DFT results

With DFT-r2SCAN, we obtain for Ni substituting for Cu in Hf4Ir3Cu (space group Pmm2) (1 in 4) an a of 3.164 angstrom, a lattice parameter b of 4.385 angstrom, a cell parameter along the c axis of 10.16 angstrom, a mean dopant-site bond length (CN = 11) of 2.830 angstrom and a ΔV<sub>atom</sub>/V<sub>atom</sub> of -0.326 %.
With DFT-r2SCAN, we obtain for tin replacing gallium (site 1 of 2) in Ga<sub>2</sub>In<sub>5</sub>P<sub>7</sub> (space group R3m) (substitution level 1/6) an a of 4.117 angstrom, a cell parameter along the c axis of 70.16 angstrom, a mean dopant-site bond length (CN = 4) of 2.642 angstrom and a ΔV<sub>atom</sub>/V<sub>atom</sub> of 1.420 %.
With HSE06+D3, we obtain for ZrSn2S2Se4 (space group Cm) an a of 14.35 angstrom, a lattice parameter b of 3.742 angstrom, a cell parameter along the c axis of 8.977 angstrom, a density of 5.079 g/cm^3, a mean nearest-neighbour distance of 2.616 angstrom and a cell angle beta (conventional cell) of 106.0 deg.
Calculations on BiMg<sub>4</sub>Pd (space group C2/c) with DFT-r2SCAN yield an a of 8.081 angstrom, a lattice parameter b of 12.68 angstrom, a cell parameter along the c axis of 5.613 angstrom, a density of 4.987 g/cm^3, a mean nearest-neighbour distance of 2.727 angstrom and a cell angle beta (conventional cell) of 107.2 deg.
Calculations on manganese replacing chromium in CrV<sub>3</sub> (space group P4/mmm) (substitution level 1/8) with DFT-r2SCAN yield an a of 2.921 angstrom, a cell parameter along the c axis of 5.943 angstrom, a mean dopant-site bond length (CN = 8) of 2.497 angstrom and a ΔV<sub>atom</sub>/V<sub>atom</sub> of -0.330 %.
Calculations on AgCl<sub>6</sub>Na<sub>2</sub>Pb (space group R3) with DFT-r2SCAN yield an a of 6.926 angstrom and a cell parameter along the c axis of 18.87 angstrom.
Calculations on sulfur replacing phosphorus (site 3 of 4) in Al<sub>3</sub>Ga<sub>2</sub>P<sub>4</sub>Sb (space group Imm2) (substitution level 1/12) with DFT-r2SCAN yield an a of 3.957 angstrom, a lattice parameter b of 3.983 angstrom, a cell parameter along the c axis of 27.89 angstrom, a mean dopant-site bond length (CN = 4) of 2.464 angstrom and a ΔV<sub>atom</sub>/V<sub>atom</sub> of -0.084 %.
With DFT-r2SCAN, we obtain for S<sub>4</sub>Se<sub>3</sub>SiY<sub>8</sub> (space group R-3m) an a of 8.013 angstrom and a cell parameter along the c axis of 19.60 angstrom.
With DFT-r2SCAN, we obtain for titanium replacing tungsten (next to 4 Mo and 4 W) in MoNbW<sub>2</sub> (space group F-43m) (substitution level 1/16) an a of 6.384 angstrom, a mean dopant-site bond length (CN = 8) of 2.784 angstrom and a ΔV<sub>atom</sub>/V<sub>atom</sub> of -0.008 %.
Calculations on cubic BaMoO<sub>3</sub> with DFT-r2SCAN yield an a of 4.042 angstrom, a density of 7.074 g/cm^3, a mean nearest-neighbour distance of 2.188 angstrom and a mean Mo–neighbor distance (6 nearest neighbors) of 2.021 angstrom. In experiments on it, a = 4.04 Å (perovskite type) and the density is 7.08 g/cm³ (cubic perovskite, theoretical density).
Calculations on Cd substituting for Zn in Sr2ZnS3 (space group Pnma) (1 in 8) with DFT-r2SCAN yield an a of 8.502 angstrom, a lattice parameter b of 4.087 angstrom, a cell parameter along the c axis of 16.49 angstrom, a mean dopant-site bond length (CN = 4) of 2.514 angstrom and a ΔV<sub>atom</sub>/V<sub>atom</sub> of 0.915 %.
Calculations on Ba2Ag2S2Se (space group P-1) with DFT-r2SCAN yield an a of 4.462 angstrom, a lattice parameter b of 6.312 angstrom and a cell parameter along the c axis of 7.774 angstrom.
With DFT-HSE06, we obtain for MgZn5S5Se (space group Cm) an a of 16.99 angstrom, a lattice parameter b of 3.896 angstrom and a cell parameter along the c axis of 7.788 angstrom.
With DFT-r2SCAN, we obtain for Ga substituting for Ni in Mg4NiO5 (space group C2/m) (1 in 5) an a of 9.860 angstrom, a lattice parameter b of 2.982 angstrom, a cell parameter along the c axis of 7.274 angstrom, a mean dopant-site bond length (CN = 6) of 2.027 angstrom and a ΔV<sub>atom</sub>/V<sub>atom</sub> of 0.591 %.
With DFT-r2SCAN, we obtain for Ni4CuAl5 (space group P4/mmm) an a of 2.892 angstrom, a cell parameter along the c axis of 14.28 angstrom, a density of 6.023 g/cm^3, a mean nearest-neighbour distance of 2.482 angstrom and a smallest interatomic separation of 2.466 angstrom.
With DFT-PBEsol, we obtain for BaBiO3 (space group P-1) an a of 6.114 angstrom, a lattice parameter b of 6.116 angstrom and a cell parameter along the c axis of 6.145 angstrom.